DFT results

We ran r²SCAN on HSE06 geometries on Ag on Al's site in α-Al2O3 (space group R-3c) (charge 0, spin 1, about C3 symmetry, nucleus: O with 3 Al at 1.84 to 1.99 Å and 1 Ag at 2.13 Å, 2.13 Å from the atom with the most spin, mean of 3 alike) and found that its nuclear quadrupole coupling constant of ¹⁷O is 2.60 MHz and its net spin within the atom's Voronoi cell is 0.181 electrons.